Computed values

With r2SCAN + transition-state theory with r2SCAN vibrations, we obtain for tetragonal WSi2 in I4/mmm (stoichiometric crystal) (remark: this method missed its lab check on diffusion in compounds; uses lower magnetic states in which it wasn't relaxed; may not be converged with the cell's size; a lower path may exist) an Arrhenius activation energy of the basal-plane mass-transport diffusion coefficient of complete formula units (not a tracer coefficient) at 300 °C of 6.65 eV, a common logarithm of the basal-plane net-transport diffusivity (not the tracer value) of whole formula units in cm²/s at 100 °C of -88.4, a common logarithm of the basal-plane net-transport diffusivity (not the tracer value) of whole formula units in cm²/s at 300 °C of -57.1, a common logarithm of the basal-plane net-transport diffusivity (not the tracer value) of whole formula units in cm²/s at 400 °C of -48.4, an in-plane (basal) D0 of the net-transport diffusivity of complete formula units, not tracer of 20 cm²/s and a ΔV* of the net-transport diffusivity of whole formula units (not tracer), in the basal plane of 1.31 atomic volumes.
Calculations on orthorhombic Al6Re in Cmcm (0.2 at.% excess Al) with r2SCAN + transition-state theory with r2SCAN vibrations (remark: this method missed its lab check on diffusion in compounds; a lower path may exist; may depend on the cell's size) yield an activation energy for net-transport (non-tracer) diffusion of whole formula units along the c axis at 300 °C of 3.93 eV, a log10 of the mass-transport (not tracer) diffusion coefficient of whole formula units in cm²/s at 100 °C along the c axis of -54.8, a log10 of the mass-transport (not tracer) diffusion coefficient of whole formula units in cm²/s at 300 °C along the c axis of -36.3, a log10 of the mass-transport (not tracer) diffusion coefficient of whole formula units in cm²/s at 400 °C along the c axis of -31.1, a frequency factor D0 for net mass transport of complete formula units along [001], not tracer diffusion of 0.02 cm²/s and a diffusional activation volume, net transport of stoichiometric formula units rather than tracer, c direction of 1.06 atomic volumes.